TASK run on hydrogen interstitial near the interface between orthorhombic HfO2(100) and amorphous SiO2, 3.5 Å into the orthorhombic HfO2 from interface 1, bonded to 1 O at charge +1, bonded to 3 Hf at charge -1 (remark: one site in one model; shallow levels aren't counted) finished: stable charge with the Fermi level at the VBM of orthorhombic HfO2 = 1 e, stable charge with the Fermi level at the CBM of orthorhombic HfO2 = -1 e
hybrid DFT (HSE06) run on interstitial H near the interface of orthorhombic HfO2(100) on amorphous Al2O3, 3.6 Å into the amorphous Al2O3 from interface 1, bonded to 1 O at charge +1, bonded to 2 Al at charge -1 (remark: one site in one model; shallow levels aren't counted; includes a wider rearrangement of the stack) finished: stable charge with the Fermi level at the VBM of orthorhombic HfO2 = 1 e, stable charge with the Fermi level at the CBM of orthorhombic HfO2 = -1 e